First-principles data

Within PBEsol, polar orthorhombic (Pca21) Hf0.5Zr0.5O2 with Ce on 12.5% of the cation sites ((001) film at -2% biaxial strain, one quasi-random Hf14Zr14Ce4O64 cell, uniform polarization reversal with the polar and spacer layers swapping roles) (remark: not checked against measurements) is found to have an energy barrier to polarisation reversal, ΔE_b of 32.7 meV per formula unit, a total energy change on polarization reversal with the dopant configuration frozen of 6.4 meV per formula unit and a spontaneous polarization P_s (half the switched charge along c) of 52.9 μC cm⁻².
Hf0.25Zr0.75O2:Ti (Pca2₁, Ti on 3.12% of cation sites) (σ = 0, Zr24Hf7TiO64 SQS (one configuration), homogeneous P reversal through Pbcm, O anions traversing the metal planes) was studied in HSE06 on r2SCAN+rVV10 geometries (remark: not checked against measurements), where its energy barrier to polarisation reversal, ΔE_b equals 164.6 meV per formula unit.
Within r²SCAN, ZrO2:Ce (Pca2₁, Ce on 12.5% of cation sites) ((111) epitaxial film, biaxial strain of +2%, alloy modelled by one Zr28Ce4O64 SQS, spatially uniform switching via a tetragonal structure) (remark: not checked against measurements; probably an upper bound) is found to have an energy barrier to polarisation reversal, ΔE_b of 14.9 meV per formula unit.
Within LDA, polar orthorhombic (Pca21) Hf0.5Zr0.5O2 with Sr on 3.12% of the cation sites and compensating vacancies on 1.56% of the O sites (+1% biaxially strained (111) film, disorder represented by a single Zr16Hf15SrO63 SQS, concerted polarization flip via Pbcm as the oxygens pass between cations from one side of their plane to the other) (remark: not checked against measurements) is found to have an energy barrier to polarisation reversal, ΔE_b of 152.3 meV per formula unit, a total energy change on polarization reversal with the dopant configuration frozen of 0.6 meV per formula unit and a spontaneous polarization P_s (half the switched charge along c) of 66.3 μC cm⁻².
Li-Ti co-doped wurtzite AlN with 8.33% Li and 16.7% Ti on the cation sites (cell relaxed to zero stress, single Al36Ti8Li4N48 SQS, all units switched together via the layered hexagonal phase) was studied in r²SCAN (remark: not checked against measurements), where its energy barrier to polarisation reversal, ΔE_b equals 99.0 meV per formula unit, its total energy change on polarization reversal with the dopant configuration frozen equals -2.3 meV per formula unit and its spontaneous polarization P_s (half the switched charge along c) equals 128.7 μC cm⁻².
Within PBEsol, polar orthorhombic (Pca21) HfO2 with La on 6.25% of the cation sites and compensating vacancies on 1.56% of the O sites ((001) film at +3% biaxial strain, one quasi-random Hf30La2O63 cell, lowest unconstrained path found for polarization reversal in 32 formula units) (remark: not checked against measurements) is found to have an energy barrier to polarisation reversal, ΔE_b of 36.0 meV per formula unit.
Within LDA, polar orthorhombic (Pca21) Hf0.75Zr0.25O2 with Gd on 12.5% of the cation sites and compensating vacancies on 3.12% of the O sites (stress-free, one quasi-random Hf21Zr7Gd4O62 cell, uniform polarization reversal with oxygen crossing the cation planes, through Pbcm) (remark: not checked against measurements) is found to have an energy barrier to polarisation reversal, ΔE_b of 169.2 meV per formula unit, a total energy change on polarization reversal with the dopant configuration frozen of 22.8 meV per formula unit and a spontaneous polarization P_s (half the switched charge along c) of 70.6 μC cm⁻².
Mg-Zr co-doped wurtzite Al0.75Sc0.25N with 2.08% Mg and 2.08% Zr on the cation sites (zero external stress, single Al34Sc12ZrMgN48 SQS cell, lowest-lying free (unconstrained) switching path found, 48-f.u. cell) was studied in LDA (remark: not checked against measurements), where its energy barrier to polarisation reversal, ΔE_b equals 70.0 meV per formula unit.
polar orthorhombic (Pca21) Hf0.5Zr0.5O2 with Zn on 3.12% of the cation sites and compensating vacancies on 1.56% of the O sites ((111) epitaxial film, biaxial strain of -2%, alloy modelled by one Zr16Hf15ZnO63 SQS, spatially uniform switching where the spacer layers turn polar and the polar layers turn into spacers) was studied in LDA (remark: not checked against measurements), where its energy barrier to polarisation reversal, ΔE_b equals 47.2 meV per formula unit, its total energy change on polarization reversal with the dopant configuration frozen equals 28.1 meV per formula unit and its spontaneous polarization P_s (half the switched charge along c) equals 56.4 μC cm⁻².
wurtzite-type ZnO containing In at 12.5% of cation sites and charge-balancing cation vacancies at 6.25% of cation sites (cell relaxed to zero stress, single Zn39In6O48 SQS, all units switched together via the layered hexagonal phase) was studied in r²SCAN (remark: not checked against measurements), where its energy barrier to polarisation reversal, ΔE_b equals 62.0 meV per formula unit, its total energy change on polarization reversal with the dopant configuration frozen equals 7.8 meV per formula unit and its spontaneous polarization P_s (half the switched charge along c) equals 66.4 μC cm⁻².
Within r2SCAN+rVV10, polar orthorhombic (Pca21) Hf0.5Zr0.5O2 with Ba on 6.25% of the cation sites and compensating vacancies on 3.12% of the O sites ((111) film, biaxial strain ε = 0%, one Hf15Zr15Ba2O62 quasirandom cell, lowest-lying unconstrained +P to −P path found, 32 f.u.) (remark: not checked against measurements; the path passes a structure below both polar states) is found to have an energy barrier to polarisation reversal, ΔE_b of 23.4 meV per formula unit.
Within r2SCAN+rVV10, polar orthorhombic (Pca21) HfO2 with Y on 12.5% of the cation sites and compensating vacancies on 3.12% of the O sites ((001) film at +2% biaxial strain, one quasi-random Hf28Y4O62 cell, uniform polarization reversal with the polar and spacer layers swapping roles) (remark: not checked against measurements) is found to have an energy barrier to polarisation reversal, ΔE_b of 43.0 meV per formula unit, a total energy change on polarization reversal with the dopant configuration frozen of 28.9 meV per formula unit and a spontaneous polarization P_s (half the switched charge along c) of 38.9 μC cm⁻².